compound & symmetry & system & functional & result \\
\hline
AsIn$_2$N & P3m1, No. 156 & -3% biaxial strain in the (10-10) plane & PBEsol & V/N 20.7 Å³ per atom \\
Hf-Mn-Au compound HfMnAu$_4$ & P4/mmm, No. 123 & - & vdW-DF & average DOS within approximately ±0.2 eV of the Fermi level 0.425 states/eV per atom; near-E$_F$ spin polarization 9.89 %; largest local magnetic moment (spin contribution) 4.116 μ_B \\
Ti-Mo-Co-Ni compound Ti$_8$Mo$_2$CoNi & I4/mmm, No. 139 & - & r²SCAN & formation energy -0.11 eV per atom \\
Ba3HfZrSnO9 & P3m1 & - & MACE-MPA-0+D3(BJ) (machine-learned potential) & formation energy -3.20 eV per atom \\